Calculated properties

SrZnF₄(1 0 1) (I4₁/a, no. 88) by r²SCAN → surface formation energy 0.61 J m-2
Ca4GdBi3 (P-6c2) by r²SCAN → formation energy -0.97 eV/atom
RbAu₄Sn₄ (P4₂/nmc, no. 137) by r2SCAN+rVV10 → density 9.92 g/cm³, energy relative to the most stable decomposition products 3 meV per atom, cohesive energy of the solid 3.51 eV/atom, D(E_F) 0.27 per eV per atom
Ti₅Al₃N (P6₃/mcm, no. 193) by r²SCAN → formation energy -0.70 eV/atom